Calculated properties

Q: What does RPBE on rescaled r2SCAN geometries give for a freestanding 0.71 nm (111) film of cubic Ag in Fm-3m (slab of 3 atomic layers, ordered Cl adlayer (6.9 atoms/nm²) on the top surface) (remark: not checked against measurements; the adsorbed atoms are so close that they probably repel and overlap)?
A: The surface binding energy per adsorbed Cl atom with respect to ½ Cl2 (negative if favourable, not ZPE-corrected) is -0.80 eV.

Q: What does DFT (r2SCAN) give for a freestanding 0.57 nm (001) film of tetragonal TaP in I4_1md (asymmetric slab of 4 atomic layers, ordered Cl adlayer (9 atoms/nm²) on the Ta-terminated top surface) (remark: not checked against measurements; for the clean film: magnetic here, unlike the bulk, perhaps spuriously)?
A: The surface binding energy per adsorbed Cl atom with respect to ½ Cl2 (negative if favourable, not ZPE-corrected) is -3.63 eV.

Q: What does DFT (r2SCAN) give for a freestanding 1.3 nm (0001) film of hexagonal TaN in P-6m2 (9-atomic-layer slab, Ta termination on both surfaces, ordered Cl overlayer adsorbed on the upper one at a coverage of 6.7 atoms/nm²) (remark: not checked against measurements; the adsorbed atoms are so close that they probably repel and overlap; for the clean film: magnetic here, unlike the bulk, perhaps spuriously; for the clean film: not relaxed again in its lowest spin state)?
A: The surface binding energy per adsorbed Cl atom with respect to ½ Cl2 (negative if favourable, not ZPE-corrected) is -3.48 eV.